Computed values

- h-BN in P63/mmc, Mg on B's site next to interstitial H, at the measured lattice, charge +1, spin 1/2, about C1 symmetry, nucleus: B with 3 N at 1.44 to 1.45 Å, 1.44 Å from the atom with the most spin: HSE06 (remark: in a test radical the isotropic part was over 25% off the all-electron value) principal ¹¹B hyperfine coupling constant of smallest magnitude -3.72 MHz, boron-11 HFC principal value (second largest in magnitude) -16.8 MHz, largest-magnitude principal value of A(¹¹B) -20.2 MHz, core polarisation term of the ¹¹B isotropic HFCC 0.31 MHz
- Si0.5Ge0.5(100)-(2×1), with one Cl on each dimer atom, surface Ge atom (bonded to Cl and Si, and to F and N of the adsorbate; 1.2 Å below the adsorbate-free surface's top heavy atom) beside reacted NF3 (split into FN (on Ge and Si), F (on Si) and F (on Ge)), coverage 0.82 per nm²: r2SCAN+rVV10 (remark: one random arrangement of the alloy; other products may be lower) germanium–chlorine bond length 2.11 Å, germanium–silicon bond length 2.43 Å, d(Ge–F_ads) 1.77 Å, d(Ge–N_ads) 1.85 Å
- amorphous In-Ga-Zn oxide (In:Ga:Zn = 1:4:1), Ga atom (bonded to 5 O; 2.72 Å from the defect) at interstitial H (charge -1; as H on metal; nearest metals In at 1.8 Å, Ga at 2.2 Å, Ga at 2.5 Å, Ga at 2.7 Å and In at 2.8 Å): r²SCAN (remark: not checked against measurements; a learned potential made the glass; usually not the lowest form at this charge; includes a lasting rearrangement of the glass; without the cell's charged background, about 0.2 eV higher per unit of positive charge; with the core hole its sign may differ) initial-state ΔBE(Ga 1s) vs. the Ga mean in the defect-free film 0.33 eV, initial-state ΔBE(Ga 1s) vs. the same atom without the defect 0.15 eV
- the gas-phase dissociative ionization e⁻ + PdMe2(PMe3) → PdMe2 + PMe3⁺ + 2 e⁻: ωB97M-V//ωB97X-D3(BJ) (remark: not checked against measurements) thermodynamic energy threshold E_thr at 0 K 9.07 eV
- ruthenium monosilicide (RuSi) in Pm-3m, no. 221, (110)[001] shear at a constant hydrostatic pressure of 8 GPa, other stress components relaxed, stress and strain relative to the hydrostatic state: r²SCAN (remark: past the first instability in r2SCAN) shortest Ru–Si bond length at peak stress among bonds present in the unstrained crystal 2.36 Å, length of the longest original Ru–Si bond at the stress maximum 2.99 Å, d_min(Ru–Ru) at peak stress (neighbor pairs of the unstrained lattice) 2.93 Å, max. Ru-Ru interatomic distance at max. stress (zero-strain neighbor list) 3.00 Å, d_min(Si–Si) at peak stress (neighbor pairs of the unstrained lattice) 2.93 Å, max. Si-Si interatomic distance at max. stress (zero-strain neighbor list) 3.00 Å
- 4H-SiC in P63mc, Cl on C's site next to Ga on Si's site, 4H polytype, charge -2, on the C site with 4 Si at 1.88 to 1.90 Å and the Si site with 4 C at 1.88 to 1.89 Å, atom: Cl with 3 Si at 2.13 to 2.60 Å and 1 Ga at 2.30 Å, part of the defect: HSE06 ΔSCF on r2SCAN geometries (remark: such values missed their lab check, which had only other elements) ΔE_B(Cl 2p) relative to Cl_C (q = +3) -3.24 eV
- polar orthorhombic (Pca21) ZrO2 with La on 6.25% of the cation sites and compensating vacancies on 1.56% of the O sites, (001) film at -1% biaxial strain, one quasi-random Zr30La2O63 cell, uniform polarization reversal with the polar and spacer layers swapping roles: HSE06 on r2SCAN+rVV10 geometries (remark: not checked against measurements) ferroelectric switching energy barrier 35.2 meV per formula unit
- Ni(Me-amd)2 adsorbed on Al/Ni-terminated NiAl(110) precovered with 7.3 CH3 per nm², 1.64 nm² cell, Me-amd: N,N'-dimethylacetamidinate: RPBE//rev-vdW-DF2 (remark: the same calculation in rev-vdW-DF2 missed its lab check on clean surfaces; the surface itself rearranges; a bond is so stretched that an adsorbate may be little more than its pieces; the layer rearranges into a higher form than its reference, and a lower one may exist) ΔE_ads (negative for stable adsorption) 2.57 eV, change in adsorption energy relative to the clean surface (positive = weaker binding) 3.54 eV
- wurtzite gallium nitride, gallium vacancy adjacent to zinc on the gallium site, spin state with total moment 2 μB for defect charge -2 and 1 μB for defect charge -3, metastable form of the defect at charge -3: DD-r2SCAN (remark: the pair isn't bound at some charges) transition level ε(2-/3-) measured from the VBM 2.52 eV, transition level ε(2-/3-) measured down from the CBM 1.17 eV
- amorphous In-Ga-Zn oxide (In:Ga:Zn = 1:1:4), O atom (neighbours Zn at 1.94 Å (which has 4 O), Zn at 2.02 Å (4 O), Zn at 2.13 Å (3 O), In at 2.15 Å (5 O); 2.59 Å from the defect) at an O vacancy (charge 0; the missing O was bonded to 1 In and 3 Zn; nearest metals Zn at 1.5 Å, Zn at 1.6 Å, Zn at 1.6 Å, In at 2.4 Å and Zn at 3.6 Å), 1 eV broadening, energy scale calibrated to ZnO's measured peak: r2SCAN with half a core hole (remark: not checked against measurements; a learned potential made the glass) cross section at the 1st of 2 maxima in the O K-edge NEXAFS spectrum 1.30 Mb, σ_peak (O K-edge, 2nd of 2 peaks) 0.58 Mb
- TiAl in P4/mmm, free-standing 3.01 nm thick (111) film, indices of the four-atom cell, 13 atomic layers: RPBE on rescaled r2SCAN geometries (remark: this method missed its lab check on elements' work functions) workfunction ϕ 4.20 eV
- the reaction TaI5* → TaI4* + I* on Si-terminated TaSi2(10-12) precovered with 3.9 N(CH3)2 per nm², 1.53 nm² cell: harmonic transition-state theory on optB88-vdW//rev-vdW-DF2 (remark: the same calculation in rev-vdW-DF2 missed its lab check on clean surfaces' barriers; the surface itself rearranges; may be too fast, as any rise to the separated fragments isn't counted) log10 of the reactive sticking probability at 300 °C, assuming no blocking by the layer -0.4
- bare InP(110), adsorbed product of the step AlMe3 → AlMe2* + Me*, coverage 0.68 per nm²: r2SCAN on r2SCAN+rVV10 geometries (remark: the product may have lower forms) ΔE_vac (adsorbate-covered minus adsorbate-free surface) -0.13 eV
- gaseous AlCl2(StBu), name: (tert-butanethiolato)dichloroaluminium: binary-encounter-Bethe (BEB) theory on G0W0 levels//ωB97X-D3(BJ) (remark: not checked against measurements) total electron ionization cross section at 70 eV 24.7 Å², total electron ionization cross section at 100 eV 23.6 Å², total electron ionization cross section at 200 eV 18.1 Å², total electron ionization cross section at 500 eV 10.3 Å², total electron ionization cross section at 1000 eV 6.18 Å²
- gaseous V(NtBu)I3⁺, doublet, cation of: (tert-butylimido)triiodovanadium: ωB97X-D3(BJ) lowest spin population on an individual iodine atom from Hirshfeld analysis 0.04, highest iodine atomic spin population (Hirshfeld) 0.50
- atomic N on the Al/Ru-terminated RuAl(110) surface, 1.3 N atoms/nm², most stable site: rev-vdW-DF2 ν_min(N) (lowest of 3 modes, fixed host) 298 cm⁻¹, second lowest of the three N normal-mode frequencies in a rigid host 537 cm⁻¹, largest of the three nitrogen vibration frequencies in the rigid-lattice approximation 584 cm⁻¹